DFT results

With r²SCAN+rVV10, we obtain for a surface N atom (bonded to 3 Ga, and to B of the adsorbate; level with the adsorbate-free surface's top heavy atom) beside intact adsorbed BF3 on clean GaN(101̄0) slab (adsorbed at an areal density of 1.01/nm²) (remark: partly dissociated, with a bond stretched by over 18%) a shortest bond length N-Ga of 1.88 Å, a longest bond length N-Ga of 1.97 Å and a bond length N-B (to the adsorbate) of 1.55 Å.